Simulation summary

## anatase TiO2 (space group I41/amd), Bi on Ti's site, in its lowest form at each charge
r²SCAN results
remark: not checked against measurements
Ω_rel for q = -1 with EF at the valence-band maximum: 20.4 Å3
defect relaxation volume in charge state -1 at EF = E_CBM: 20.9 Å3
∂E^f/∂ε_biax, (001) plane, tensile ε > 0, q = -1, EF = VBM: -202 meV/%
strain coefficient of the formation energy for uniaxial stress along [100], tension positive, charge state q = -1, EF = VBM: -82 meV/%